Within r2SCAN+D3, silane in I4̄3m is found to have a density of 0.81 g/cm³ and an energy above competing phases of 6 meV/atom. Within r2SCAN+D4, bromosilane in Cmc2₁ is found to have a density of 2.10 g/cm³ and an energy above competing phases of -8 meV/atom. Within r2SCAN, La4BiO4Br in C2/c is found to have a density of 6.72 g/cm³ and a cohesive energy of 6.12 eV/atom. Fe₂ZrSn in Fm3̄m was studied in PBE, where its density equals 8.80 g/cm³, its cohesive energy equals 5.02 eV/atom and its states at Fermi level equals 0.05 per eV per atom. Within r2SCAN+U, RbCr₂F₇ in P4/mmm is found to have a density of 3.59 g/cm³ and an energy above competing phases of 25 meV/atom. NaTl₂GaF₆ in Fm3̄m was studied in r2SCAN, where its density equals 6.89 g/cm³, its energy above competing phases equals -34 meV/atom and its cohesive energy equals 3.95 eV/atom. Within r2SCAN, ScIrAs in P6̄2m is found to have a density of 10.53 g/cm³, an energy above competing phases of 25 meV/atom, a cohesive energy of 5.74 eV/atom and a states at Fermi level of 0.53 per eV per atom. Cs₃TaSnP₄ in Cmm2 was studied in r2SCAN, where its density equals 3.98 g/cm³, its energy above competing phases equals 122 meV/atom and its cohesive energy equals 3.52 eV/atom.